Simulation summary

At the LDA level, Ge5Te6(110) surface [C2/m] (t_film = 5.8 Å) (remark: doubtful: the cells may differ in a second way, such as a distortion that only some of them made, so their differences needn't come from the stated change) shows a work function of 4.83 eV.
At the PBEsol level, BaBi3(311) surface [Pm-3m] (t_film = 7.6 Å) shows a work function of 3.54 eV.
At the PBEsol level, BiSc5(010) surface [Cmmm] (t_film = 13.9 Å) shows a work function of 3.55 eV.
At the v2-sregTM level, Ag3Zr2(110) surface [I4/mmm] (t_film = 9.5 Å) shows a work function of 4.12 eV.
According to PBEsol, the (11-20) surface of Mg2NiSi [P63/mmc] (8.2 Å film) has a work function of 4.09 eV.
According to PBEsol, the (100) surface of ZrMn2P2 [I4/mmm] (5.7 Å film) has a work function of 4.42 eV.
According to PBEsol, the (110) surface of FeCo4Ni8 [C2/m] (9.5 Å film) has a work function of 4.63 eV.
At the r2SCAN+D3(BJ) level, C2UW(001) surface [Pnma] (t_film = 11.0 Å) shows a work function of 4.88 eV.
According to HSE06, Ca6IrSr2(111) surface [Fm-3m] (t_film = 6.5 Å) (remark: doubtful) has a work function of 2.69 eV.
According to LDA, the (111) surface of Cs2OsCl6 [Fm-3m] (11.7 Å film) has a work function of 5.10 eV.
According to PBEsol, the (001) surface of Y2InN [Cmcm] (12.0 Å film) has a work function of 3.11 eV.
At the r2SCAN level, AgLa2Sn2(100) surface [P4/mbm] (t_film = 7.6 Å) shows a work function of 2.69 eV.